TiSn4Se10, V_Se[0] defect (site 1 of 5) in a sheet, 30-atom supercell by DFT-r2SCAN -> thickness between the outermost atoms 3.599 Å, mean outward NN displacement Δr around the defect 0.190 Å, maximum host-atom displacement 0.587 Å
In2GaTeSe2, V_In[0] defect (site 1 of 4) in a sheet, 36-atom supercell by DFT-r2SCAN -> thickness between the outermost atoms 5.514 Å, mean outward NN displacement Δr around the defect 0.081 Å, maximum host-atom displacement 0.836 Å
In2S2Se, Sb substituting for Se in a sheet, 25% Sb by DFT-r2SCAN -> thickness between the outermost atoms 6.371 Å, avg. dopant–NN distance (6 neighbors) 3.002 Å, relative variation of the area per atom 0.074 %
Zr3Se4Te2, S substituting for Te in a sheet, 16.7% S by DFT-HSE06 -> thickness between the outermost atoms 3.750 Å, avg. dopant–NN distance (3 neighbors) 2.558 Å, relative variation of the area per atom -0.907 %
H3CdSI3 (P1), 2D sheet, 2 monolayers by HSE06+D3 -> thickness between the outermost atoms 9.191 Å, mean layer spacing 5.612 Å
AgBrCl, V_Ag[0] defect in a sheet, 36-atom supercell by DFT-r2SCAN -> thickness between the outermost atoms 3.359 Å, mean outward NN displacement Δr around the defect 0.033 Å, maximum host-atom displacement 0.162 Å
BiSF, O substituting for S in a sheet, 8.33% O by DFT-HSE06 -> thickness between the outermost atoms 2.666 Å, avg. dopant–NN distance (3 neighbors) 2.264 Å, relative variation of the area per atom -1.092 %
MgSb2F8, neutral F vacancy (site 3 of 3) in a sheet, 33-atom cell by DFT-r2SCAN -> thickness between the outermost atoms 2.972 Å, mean outward NN displacement Δr around the defect -0.019 Å, maximum host-atom displacement 0.280 Å
ThNI, Br_I defect in a sheet, 25% Br doping by DFT-HSE06 -> thickness between the outermost atoms 6.325 Å, avg. dopant–NN distance (13 neighbors) 3.684 Å, relative variation of the area per atom -0.929 %
SbS2, Se_S defect (next to 1 Sb) in a sheet, 1/20 substitution by DFT-HSE06 -> thickness between the outermost atoms 2.578 Å, mean distance between the dopant and the closest atom 2.539 Å
Nb3WSe8, V_Nb[0] defect (site 1 of 3) in a sheet, 36-atom supercell by DFT-r2SCAN -> thickness between the outermost atoms 3.531 Å, mean outward NN displacement Δr around the defect 0.083 Å, maximum host-atom displacement 0.211 Å
ScOBr (Pmmn), sheet, 2 layers by r2SCAN+D3(BJ) (remark: doubtful: the cell may not be fully relaxed) -> thickness between the outermost atoms 14.45 Å, mean layer spacing 8.653 Å
Ag2AlF5, (010) thin film, approximately 14 Å thick, indexed in the ordered unit cell, with H on the outermost F sites by DFT-PBEsol -> thickness between the outermost atoms 13.33 Å, dNN between a substituted site and the rest of the film 1.750 Å
HfTi2Te6, neutral Hf vacancy in a sheet, 36-atom cell by DFT-r2SCAN -> thickness between the outermost atoms 3.467 Å, mean outward NN displacement Δr around the defect -0.159 Å, maximum host-atom displacement 0.236 Å
ZrS2Br2, V_S[0] defect (site 2 of 2) in a sheet, 30-atom supercell by DFT-HSE06 -> thickness between the outermost atoms 3.973 Å, maximum host-atom displacement 0.941 Å
ZnBr2, V_Zn[0] defect in a sheet, 36-atom supercell by DFT-r2SCAN -> thickness between the outermost atoms 4.623 Å, mean outward NN displacement Δr around the defect -0.044 Å, maximum host-atom displacement 1.360 Å
SrHI (P4/nmm), sheet, 2 layers by HSE06+D3 -> thickness between the outermost atoms 14.80 Å, mean layer spacing 9.013 Å
MnCr2O8, Mn_Cr[0] defect in a sheet, 33-atom supercell by DFT-r2SCAN -> thickness between the outermost atoms 6.388 Å, mean outward NN displacement Δr around the defect -0.015 Å, maximum host-atom displacement 0.069 Å
RuTlOCl4, V_Ru[0] defect in a sheet, 28-atom supercell by DFT-r2SCAN -> thickness between the outermost atoms 3.514 Å, maximum host-atom displacement 0.376 Å
MnPt3O8, V_Pt[0] defect in a sheet, 36-atom supercell by DFT-r2SCAN (remark: not the ground state) -> thickness between the outermost atoms 1.998 Å, mean outward NN displacement Δr around the defect 0.222 Å, maximum host-atom displacement 0.274 Å